Within r2SCAN+rVV10, a single Pt atom adsorbed at an A-type, square-microfaceted step of Rh(111) (remark: the slab's magnetism may be an artefact) is found to have an adsorption energy difference between the foot of the step and the terrace (step minus terrace, negative if the step is favored) of -1.188 eV.